PET-MAD-S 1.6+D3(BJ) (machine-learned potential) gives SrBi2O4 (C2/m) (+2% uniaxial strain along [001], other dimensions held) (remark: without LO-TO splitting) a maximum zone-center phonon frequency (no LO-TO splitting) of 675 1/cm.
DFT (PBEsol) gives BaAg3Si (#107) an elastic stiffness constant C33 of 93.35 GPa, an elastic stiffness constant C44 of 19.74 GPa, a νH of 0.360, a polycrystalline longitudinal sound velocity of 3.635 km/s, a shear sound speed (polycrystalline) of 1.699 km/s and a θD from the mean sound velocity of 202.4 K.
DFT (PBEsol) gives LiSe (#2) a volume per atom of 20 A^3/atom.
DFT (PBEsol) predicts that ordered PbS0.8Te0.2 (#166) has an arithmetic mean of the Voigt and Reuss shear moduli of 31.36 GPa, a Young's modulus (Voigt–Reuss–Hill average) of 79.38 GPa, an elastic stiffness constant C11 of 96.61 GPa, an elastic stiffness constant C12 of 29.83 GPa and an elastic stiffness constant C13 of 43.83 GPa.